Calculated properties

interstitial C at the coincidence interface of C54 TiSi2(001) with bcc Ta(110), interfacial solute concentration 1 atom per 1.18 nm², surface meshes matched 6:15, azimuthal rotation 10.7°, epitaxial strains in Ta of 1.6% and 0.2%, Miller indices for a < b < c; DFT (r2SCAN) (remark: not checked against measurements; an idealized interface, with no sites tried inside the Ta; the conductor would break within itself first); E_seg^FS, interstitial solute from bulk TiSi2 to the TiSi2 fracture surface (negative = bound): -2.26 eV
m-ZrO2 (011) slab in vacuum (P21/c, 3 cation layers), pristine surface; HSE06 on r2SCAN+rVV10 geometries (remark: not checked against measurements; the k-mesh can miss a band edge); electron affinity χ referenced to the bulk CBM on the side with the higher vacuum level: 2.58 eV; E_vac − E_CBM(bulk) at the face with the lower vacuum level: 1.88 eV
Ta(CH3)3Cl2(a) → Ta(CH3)2Cl2(a) + CH3(a) at the Al-terminated Al3Ta(110) surface; harmonic transition-state theory on optB88-vdW//rev-vdW-DF2 (remark: the same calculation in rev-vdW-DF2 missed its lab check on barriers; DFT didn't follow the whole path); log₁₀(k_−1/s⁻¹), reverse step, per site with θ = 1 for each reacting adsorbate, T = 300 °C: -6.4; log10 γ at 300 °C, γ = reaction probability per gas-surface collision: -4.1
MoOCl4* → MoOCl3* + Cl* on the Mo/Si-terminated (110) surface of tetragonal MoSi2; r2SCAN+rVV10//rev-vdW-DF2 (remark: this method puts whole depositions too far uphill); ΔE of reaction with adsorbates at infinite separation: -0.78 eV
dissociation of adsorbed SiHCl3 into adsorbed SiCl3 and H on the Cl-covered, Si-terminated CoSi2(111) surface (9.0 Cl nm⁻²), surface cell area 1.12 nm²; r2SCAN+rVV10//rev-vdW-DF2 (remark: the same calculation in rev-vdW-DF2 missed its lab check on clean surfaces' barriers; the barrier may be too high, as the path starts above the reactants' lowest state; the surface itself rearranges; the layer rearranges into a higher form than its reference, and a lower one may exist; may include a further rebuilding of the surface); transition-state energy relative to the gas-phase reactant: 2.57 eV; ΔΔE_TS (covered − clean, each vs. gas phase): 2.44 eV
a-InGaZnO4 model prepared by cooling at 270 K/ps, O atom (bonded to 3 Ga; 2.92 Å from the defect) at an O vacancy (charge +2; the missing O was bonded to 1 In, 2 Ga and 1 Zn; nearest metals Ga at 2.1 Å, In at 2.2 Å, Ga at 2.3 Å, Zn at 2.4 Å and Ga at 3.6 Å); HSE06 on r2SCAN geometries (remark: such values missed their lab check; a learned potential made the glass); nuclear quadrupole coupling constant C_Q of ¹⁷O: 6.22 MHz
amorphous oxide with a metal composition of In:Ga:Zn = 2:1:3, Zn atom (bonded to 4 O; 3.66 Å from the defect) at an O vacancy holding one H (charge -1; as H on metal; the missing O was bonded to 1 In and 2 Zn; nearest metals Zn at 1.9 Å, Zn at 2.2 Å, In at 2.4 Å, In at 2.8 Å and Zn at 3.1 Å); DFT (r2SCAN) (remark: such values missed their lab check; a learned potential made the glass; it may ionize in a larger cell; metals trap two of the electrons, and in HSE06 such forms are almost never as stable as charge +1); C_Q (e²qQ/h) of ⁶⁷Zn: 28.2 MHz; asymmetry parameter of the nuclear quadrupole interaction: 0.53
substrate-free ultrathin film of anatase-type TiO2 (parent space group I41/amd, (112) orientation, 6 cation layers), lateral cell dimensions optimized, as-cut areas used, no adsorbates; one-shot HSE06 on r2SCAN+rVV10 orbitals and geometries (remark: not checked against measurements; one-shot gaps come out too wide in this compound; the k-mesh can miss a band edge); electron affinity (EA) based on the bulk conduction band edge, averaged over the top and bottom surfaces: 4.83 eV
Ta in Im-3m, freestanding 1.4-nm-thick (110)-oriented thin film, thickness 6 ML, temperature 300 K, current direction [1-1-1]; DFT (r2SCAN) (remark: not checked against measurements); ballistic conductance per unit width at E − EF = -0.2 eV: 25.6 G₀/nm; ballistic conductance per unit width at E − EF = -0.1 eV: 24.5 G₀/nm; ballistic conductance per unit width at E − EF = +0.1 eV: 24.1 G₀/nm; ballistic conductance per unit width at E − EF = +0.2 eV: 22.6 G₀/nm
adsorbate-free Cu(111), Si atom (bonded to 2 Cl, and to 3 Cu of the surface) of intact adsorbed SiCl2, surface coverage 1.14 nm⁻²; PBEsol ΔSCF on r2SCAN+rVV10 geometries (remark: its lab check passed, but had no case like this; at best metastable, as a reacted form is lower); silicon 2p3/2 electron binding energy below the Fermi level after calibration against a single experimental peak: 100.51 eV
amorphous oxide with a metal composition of In:Ga:Zn = 1:1:2, O atom (bonded to 1 In and 3 Zn at 1.91 to 2.13 Å), quenched, defect-free, sample ID 5; HSE06 on r2SCAN geometries (remark: such values missed their lab check; a learned potential made the glass); nuclear quadrupole coupling constant C_Q of ¹⁷O: -2.27 MHz
wurtzite ZnO in P63mc, Cu_Zn, charge +1, spin 1, about C1 symmetry, nucleus: O with 1 Cu at 1.91 Å and 3 Zn at 1.99 to 2.02 Å, 1.91 Å from the atom with the most spin; r2SCAN on HSE06 geometries (remark: in a test radical the isotropic part was over 25% off the all-electron value); a_iso(¹⁷O): -10.2 MHz; electron–nuclear dipolar coupling constant T for ¹⁷O (A∥ = A_iso + 2T): 5.16 MHz
H adlayer on the Si-terminated t-WSi2(112) surface, surface cell area 1.24 nm²; rev-vdW-DF2 (remark: the surface itself rearranges); work function at a coverage of 19.3 per nm²: 4.79 eV; average Bader charge per adsorbate at a coverage of 19.3 nm⁻²: -0.55 e
Rh in Fm-3m, freestanding 1.21-nm-thick (110)-oriented thin film, 9 atomic layers thick, top surface covered by an ordered chlorine overlayer at 9.8 atoms nm⁻², T = 300 K, current ∥ [1-10]; DFT (r2SCAN) (remark: not checked against measurements; magnetic here, unlike the bulk, perhaps spuriously; functionals differ widely on its moments; the adsorbed atoms are so close that they probably repel and overlap); ballistic conductance per unit width at E − EF = -0.2 eV: 24.7 G₀/nm; ballistic conductance per unit width at E − EF = -0.1 eV: 24.1 G₀/nm; ballistic conductance per unit width at E − EF = +0.1 eV: 24.7 G₀/nm; ballistic conductance per unit width at E − EF = +0.2 eV: 25.3 G₀/nm
Mo(701) surface in Im-3m, non-reconstructed, misoriented from the (100) plane; RPBE on rescaled PBEsol geometries (remark: not checked against measurements); work function: 3.7 eV [observed: Mo (bcc, Im-3m): work function 4.6 eV]
freestanding (110)-oriented nonpolar Pbcn HfO2 thin film with a thickness of 3 cation layers, indices based on a 4.9 × 5.7 × 5.2 Å unit cell, bare surfaces; r2SCAN+rVV10 (remark: not checked against measurements); surface energy σ (mean of both faces): 1.8 J/m²; relative energy ΔE referenced to monoclinic P21/c bulk: 855.4 meV per cation; relative energy of the parent bulk polymorph, referenced to bulk monoclinic P21/c: 120.4 meV per cation; magnitude of the vacuum-level offset between the two faces: 0.00 eV
methylated amorphous SiO2 (a model of SiOCH), with 2.8 Si-CH3 and 1.4 OH per nm², H2 adsorbed on a full inhibitor layer of acetic acid (bound by AcOH + OH* → C2H3O2* + H2O; 0.7 per nm²), 1.45 nm² cell, gas at 10 Pa; transition-state theory on optB88-vdW//r2SCAN+rVV10 (remark: r2SCAN+rVV10 missed its lab check on layers' densities and losses; one patch of a glass that a learned potential made; the slab may have a lower form); log₁₀ of the equilibrium fractional surface coverage of the undissociated molecule at 250 °C, reactions excluded: -7.1
ZrCl4 on Si(100)-(2×1) bearing a NH2–H pair on every dimer in the same-side (non-alternating) arrangement along the row, 0.85 intact molecules per nm²; r2SCAN+rVV10; shortest Zr_ads–N_surf bond distance: 2.44 Å; largest-magnitude change in Zr-Cl bond length on adsorption (signed): 0.114 Å
protolysis of C4H3O4⁻ in water (C4H3O4⁻ ⇌ C4H2O4²⁻ + H⁺), ligand, in any protonation state: maleate; ωB97M-V/SMD//B3LYP-D4 with no outer waters and a literature proton hydration energy (remark: this method missed its lab check; the method's mean absolute error on like measurements is 3.0 log units); acid ionization constant (pK_a) at 25 °C: 6.7; ΔrG° at 25 °C: 38.1 kJ mol⁻¹
orthorhombic Hf0.5Zr0.5O2(100) slab supported on non-crystalline SiO2, Hf atom (bonded to 7 O at 1.91 to 2.48 Å; 2.2 Å from the defect's centre; 1.1 Å into the orthorhombic Hf0.5Zr0.5O2 from the interface) at an O vacancy (charge +2; 1.8 Å into the orthorhombic Hf0.5Zr0.5O2 from the interface) in a stack; HSE06 ΔSCF (remark: atoms' shifts narrowly missed their lab check; one small model of the interface; the alloy is an ordered stand-in; the frozen core made Hf's shifts 21% too large in test molecules); core-level Hf 4f binding-energy shift (relative to the mean line inside the orthorhombic Hf0.5Zr0.5O2 without the defect): 0.72 eV
gas-phase reaction Si(CH3)3(OCH3) + SiH3OH → Si(CH3)3(OSiH3) + CH3OH, second reactant: a molecular model of a lone silanol, in its smallest model; surface modeled: silica; ωB97M-V//ωB97X-D3(BJ) (remark: not checked against measurements); activation enthalpy ΔH‡ at 298 K for the singlet pathway from isolated reactants: 98.8 kJ mol⁻¹
Ag in Fm-3m, Cl atom adsorption on the (111) surface, non-reconstructed (332) vicinal, 13.2 Å terraces separated by close-packed type-B steps with triangular microfacets, Cl occupying fcc step sites 8.6 Å apart along the step, each binding 2 Ag on the step edge and 1 in the terrace; DFT (PBEsol) (remark: converged only to about 0.04 eV); ΔΦ relative to the clean surface: 0.34 eV
Hf2Ni2Sn in P4/mbm; RPBE (remark: not checked against measurements; the lattice has imaginary phonons at 295 K in one or more functionals); Sharvin conductance per unit area through the (001) plane: 0.675 ×10¹⁵ S/m²; Sharvin conductance per unit area through the (100) plane: 0.262 ×10¹⁵ S/m²; Sharvin conductance per unit area through the (110) plane: 0.253 ×10¹⁵ S/m²; Sharvin conductance per unit area through the (101) plane: 0.626 ×10¹⁵ S/m²; Sharvin conductance per unit area through the (111) plane: 0.588 ×10¹⁵ S/m²; orientation-averaged ballistic conductance per unit area: 0.431 ×10¹⁵ S/m²
sphalerite ZnTe, Si_Zn, growth conditions chosen to minimise the dopant's formation energy, chemical potentials of 0 eV (Si) and -0.91 eV (Zn) referenced to the elements; r2SCAN+rVV10 with HSE06 band edges (remark: the defect may not keep this charge in a larger cell; not checked against measurements); formation energy at the VBM for charge state -3: 8.77 eV
single Bi atom on freestanding 1H-MoSe2 monolayer with one Se vacancy in the top Se layer; HSE06+rVV10 on r2SCAN+rVV10 geometries (remark: the same calculation in r2SCAN+rVV10 missed its lab check); maximum binding energy over all sites, relative to the free atom (positive = bound): 3.70 eV; relative energy of the deepest site (zero: adatom on pristine sheet): -3.30 eV
gaseous CoCl2(NMe3)⁻, triplet, anion of: dichloro(trimethylamine)cobalt; ωB97X-D3(BJ); zero-point energy: 3.388 eV
the gas-phase dissociation Co(NH2)2 → Co(NH2) + NH2; B2GP-PLYP-D3(BJ)//ωB97X-D3(BJ) (remark: not checked against measurements); BDE(0 K): 3.76 eV
reaction Ru(MeCp)2(g) + 6 N2H4(g) → Ru(s) + 12 HCN(g) + 13 H2(g); CCSD(T) with measured sublimation enthalpies; ΔH_rxn(298 K): 8.72 eV
reaction HCl* → Cl* + H* on Si-terminated TiSi(210) (axes b < c < a); harmonic transition-state theory on RPBE//rev-vdW-DF2 (remark: the saddle is mainly another motion than the bond's breaking); log10 of the forward rate constant in s⁻¹ at 200 °C: 12.9; log10 of the forward rate constant in s⁻¹ at 300 °C: 12.9; log10 of the forward rate constant in s⁻¹ at 400 °C: 12.9; log₁₀(k_−1/s⁻¹), reverse step, per site with θ = 1 for each reacting adsorbate, T = 300 °C: 3.7; log10 γ at 300 °C, γ = reaction probability per gas-surface collision: -1.3
gas-phase reaction BiH2(OiPr) → BiH2(OH) + propene; ωB97M-V//PBE0-D3(BJ) (remark: not checked against measurements); ΔH‡ (298 K), one step: 249.6 kJ mol⁻¹; Gibbs free energy of activation at 298 K and 1 bar (one step): 247 kJ mol⁻¹; Gibbs free energy of activation at 500 K and 1 bar (one step): 246 kJ mol⁻¹; Gibbs free energy of activation at 700 K and 1 bar (one step): 244 kJ mol⁻¹
amorphous indium zinc oxide with an atomic In:Zn ratio of 1:2, metal atom (of those within 4 Å) whose 1s level changes most at an O vacancy (charge +2); r2SCAN ΔSCF (remark: not checked against measurements; a learned potential made the glass; some sites aren't minima in HSE06; some sites include a lasting rearrangement of the glass); 1σ of the In 3d CLS (N = 4 sites with In as that atom): 0.19 eV
gas-phase reaction NbEt5 → NbHEt4 + C2H4; CCSD(T)//PBE0-D3(BJ) (remark: not checked against measurements); ΔH_rxn at 298 K: 99.9 kJ mol⁻¹